First-principles data

isolated W adatom on Al(111) at an A step (square microfacet); r2SCAN+rVV10 (remark: the adatom is metastable, as it's lower once it enters or rearranges the surface); d_NN(Al) at the step foot: 2.47 Å; magnitude of the Hirshfeld-partitioned spin moment at the step foot: 0.00 μ_B